Simulation summary

A slab cut parallel to the (101) plane of Cu$_3$AgPd$_2$ (slab thickness ca. 8 Å, Miller indices {310} in the underlying cubic lattice, Ni substitution at the outermost Cu positions) was studied in LDA, where its D(E) averaged from about 0.2 eV below to about 0.2 eV above E$_F$ equals 0.783 states/eV per atom, its spin polarization near E$_F$ equals -51.77 % and its largest local spin magnetic moment μ$_{spin}$ equals 0.729 μ_B.

the (110) cubic ZnIrCrTi surface [F-43m] (t$_{film}$ = 8.5 Å) was studied in PBEsol, where its D(E) averaged from about 0.2 eV below to about 0.2 eV above E$_F$ equals 0.800 states/eV per atom, its spin polarization near E$_F$ equals -14.91 % and its largest local spin magnetic moment μ$_{spin}$ equals 3.109 μ_B.

the (101) tetragonal Al$_3$Pd$_2$Nb surface [P4/mmm] (t$_{film}$ = 5.6 Å) was studied in HSE06 (remark: doubtful), where its D(E) averaged from about 0.2 eV below to about 0.2 eV above E$_F$ equals 0.391 states/eV per atom.

A slab cut parallel to the (001) plane of In$_8$Mg (around 10 Å in thickness) was studied in GAM (remark: doubtful), where its D(E) averaged from about 0.2 eV below to about 0.2 eV above E$_F$ equals 0.425 states/eV per atom.

Within PBEsol, the (11-20) surface of Ir2CoAl [P3m1] (6.8 Å film) is found to have a D(E) averaged from about 0.2 eV below to about 0.2 eV above E$_F$ of 1.168 states/eV per atom, a spin polarization near E$_F$ of -23.58 % and a largest local spin magnetic moment μ$_{spin}$ of 1.421 μ_B.

Within HSE12s, the (10-10) surface of Y6RuSb2 [P-62m] (7.0 Å film) is found to have a D(E) averaged from about 0.2 eV below to about 0.2 eV above E$_F$ of 0.943 states/eV per atom.

The (110) surface of TiHfNbC3 [I4mm] (8.9 Å film) was studied in r2SCAN, where its D(E) averaged from about 0.2 eV below to about 0.2 eV above E$_F$ equals 0.221 states/eV per atom.

Within optB88-vdW, the (100) orthorhombic AuSrP surface [Immm] (t$_{film}$ = 6.4 Å) is found to have a D(E) averaged from about 0.2 eV below to about 0.2 eV above E$_F$ of 0.318 states/eV per atom.

tetragonal AlPt$_2$CaSi [P4/nmm] was studied in HSE06, where its D(E) averaged from about 0.2 eV below to about 0.2 eV above E$_F$ equals 0.469 states/eV per atom.

Within r2SCAN, the (110) tetragonal ZrSc$_3$ surface [P4/mmm] (t$_{film}$ = 6.8 Å) is found to have a D(E) averaged from about 0.2 eV below to about 0.2 eV above E$_F$ of 2.068 states/eV per atom.

Within LDA, the (101) tetragonal Sn$_3$Nb$_4$ surface [I4/mmm] (t$_{film}$ = 10.6 Å) is found to have a D(E) averaged from about 0.2 eV below to about 0.2 eV above E$_F$ of 0.764 states/eV per atom.

Within HSE12, the (101) tetragonal SnV$_2$ surface [I4/mmm] (t$_{film}$ = 15.2 Å) is found to have a D(E) averaged from about 0.2 eV below to about 0.2 eV above E$_F$ of 0.469 states/eV per atom.